Computed values

Q: What does r²SCAN+rVV10 give for the band of the bend of OH bonded to La and Si (the 2nd highest in wavenumber of 3 such; one mode per cell) at the reacting site before the step La-O-H* + Hf(NMe2)4 → La-O-Hf(NMe2)3* + HNMe2 (earlier: LaCp3 binds at O-H and loses Cp as CpH, then H2O replaces the grafted group's Cp with OH, releasing CpH (twice)) on α-cristobalite SiO2(101) surface with 4.9 single silanol groups per nm² (simulation cell of 1.6 nm²) (remark: other bonds also changed, which the equation doesn't show)?
A: The relative contribution of the named vibration to the band is 58 %.

Q: What does r²SCAN+rVV10 give for the band of the skeletal bend at CH bonded to two C and Hf (mixed with the bend of CH bonded to two C and Hf; the highest in wavenumber of 3 such; 2 modes per cell) at the reacting site after the step Si-H* + Hf(MeCp)2Me(OMe) → Si-Hf(MeCp)2(OMe)* + CH4 on Si(100)-(2×1), with one H on each dimer atom (1.2 nm² cell) (remark: the product may have lower forms)?
A: The relative contribution of the named vibration to the band is 50 %.

Task: estimate the r²SCAN+rVV10 result for the band of the twist of CH2 bonded to C and N (the higher in wavenumber of 2 such; one mode per cell) at the reacting site before the step N-Hf(NH2)(NEtMe)2* + NH3 → N-Hf(NH2)2(NEtMe)* + HNEtMe (earlier: Hf(NEtMe)4 binds at N-H and loses NEtMe as HNEtMe, then NH3 replaces the grafted group's NEtMe with NH2, releasing HNEtMe) on NH2/NH-terminated β-Si3N4(0001) (6.0 NH2 nm⁻², 6.0 NH nm⁻²) (simulation cell of 1.5 nm²).
Answer: relative contribution of the named vibration to the band 66 %

Q: What does r²SCAN+rVV10 give for the band of the Al-O stretch of OH bonded to two Al (2 modes per cell) at the reacting site before the step O-H* + O-MoF5* → (O)2MoF4* + HF (earlier: MoF6 binds at O-H and loses F as HF) on hydroxylated α-Al2O3(0001) slab bearing 15.3 bridging OH per square nanometer of surface (simulation cell of 1.4 nm²) (remark: less sure, as it couples to atoms that were held)?
A: The relative contribution of the named vibration to the band is 67 %.